DFT results

HBr/monoclinic ZrO2(-111) adsorption system, bare surface, 0.75 intact molecules per nm² by r2SCAN+rVV10 (remark: at best metastable, as a reacted form is lower in r2SCAN+rVV10) -> net charge of the adsorbed species by Bader partitioning 0.04 e, adsorbate-induced shift of the vacuum level -0.30 eV
the gas-phase dissociative electron attachment e⁻ + CHI3 → CHI2⁻ + I by r2SCAN-D4//ωB97X-D3(BJ) (remark: not checked against measurements) -> minimum energy thermochemically required for the reaction at 0 K -0.10 eV